Simulation summary

a free-standing (001) film of 6 cation layers cut from polar orthorhombic (Pca21) ZrO2, polar axis c, 1×2 cell, with 2 × (OH⁻ added on the positive face and H⁺ added on the negative face), doped with 2 N for O and 1 O vacancy per 53 Å² cell, dopants in the outermost cation layer at the polarization's positive face / r²SCAN+rVV10 (remark: not checked against measurements; includes a lasting rearrangement of the host) / solution energy (taking up NH3 and giving off H2O) 2.156 eV per N
a free-standing (001) film of 6 cation layers cut from polar orthorhombic (Pca21) HfO2, polar axis c, 1×2 cell, with 2 × (OH⁻ added on the positive face and H⁺ added on the negative face), doped with 1 N for O and 1 F for O per 52 Å² cell, dopants in the middle layers / PBEsol on r²SCAN+rVV10 geometries (remark: not checked against measurements) / solution energy (taking up HF and NH3 and giving off H2O) 1.691 eV per N